Computed values

Formula; System; Method; Nearest-neighbour I–Al distance, charge state +1 [Å]; off-center distance of the I dopant, charge state +1 [Å]; Nearest-neighbour I–Al distance, charge state 0 [Å]; off-center distance of the I dopant, charge state 0 [Å]
cubic AlP; substitutional iodine impurity at the phosphorus site; r²SCAN; 2.75; 0.10; 2.73; 0.10